First-principles data

With HSE06@PBE, we obtain for Sr3SnHf2O9 (space group P4/mmm, #123) (pressurized to 1.5 GPa) a theoretical bandgap energy of 4.79 eV.
With hybrid DFT (HSE06), we obtain for Fe4Pt3Co (space group C2/m, #12) a theoretical bandgap energy of 0.00 eV.
With TASK, we obtain for YHgSTe (space group R-3m, #166) a density of states N(E) averaged over approximately E_F ± 0.2 eV of 0.623 states/eV per atom.
Calculations on Co4PtNi4 (space group I4/mmm, #139) with DFT-PBEsol yield a lattice parameter a of 7.478 angstrom, a lattice constant c of 3.525 angstrom, a theoretical density of 11.22 g/cm^3 and a mean nearest-neighbour distance of 2.410 angstrom.